First-principles data

Q: What does HSE06 give for Rb2NdYSe4 (P2/m) (remark: 4f levels left out)?
A: The calculated band gap is 2.68 eV.

Q: What does r²SCAN give for Ba2AgAu3Ga4 (P-4m2)?
A: The energy of formation is -0.56 eV per atom.

Q: What does r²SCAN give for Na2BeSiO4 (P21/c)?
A: The bulk modulus is 94 GPa.

Task: estimate the r²SCAN result for TaV5C4 (C2/m).
Answer: resistivity times mean free path along worst axis 26.7 ×10⁻¹⁶ Ω m²

Q: What does r²SCAN give for TaNb12Sn3 (Pmmm)?
A: The calculated band gap is 0.00 eV.

Q: What does r²SCAN give for Y3Fe (Pnma)?
A: The Neel temperature is 299 K, the mean field temperature is 408 K, the Curie Weiss temperature is -335 K, the magnon bandwidth is 98 meV, the fastest magnon speed is 44 km/s and the slowest magnon speed is 30 km/s.

Task: estimate the r²SCAN+rVV10 result for SbNS2Cl6 (Immm).
Answer: electrons per atom (filled shells, Sb 5s) 1.3, band centre from the valence band top (filled shells, Sb 5s) -10.34 eV, electrons per atom (filled shells, Sb 5p) 1.4, band centre from the valence band top (filled shells, Sb 5p) -4.12 eV, electrons per atom (filled shells, N 2p) 3.0 and band centre from the valence band top (filled shells, N 2p) -5.84 eV

Q: What does r²SCAN give for HfOsSi (Ima2)?
A: The volume is 15.6 Å³ per atom.

Task: estimate the r²SCAN result for La2Pd4Ga3 (Cmce).
Answer: plasma frequency 2.50 eV, rms Fermi velocity 2.54 ×10⁵ m/s, resistivity times mean free path 23.1 ×10⁻¹⁶ Ω m², lowest plasma frequency 2.35 eV, highest plasma frequency 2.61 eV and resistivity times mean free path along best axis 20.7 ×10⁻¹⁶ Ω m²

Task: estimate the r²SCAN+rVV10 result for Ba2Hg (I4/mmm).
Answer: bulk modulus 18 GPa

Q: What does r²SCAN give for Zr4ZnSn (P4/mcc)?
A: The permittivity at 633 nm (ε1) is 2.2 and the permittivity at 633 nm (ε2) is 18.

Task: estimate the r²SCAN result for Mo4Fe2N (Fd-3m).
Answer: energy of formation -0.07 eV per atom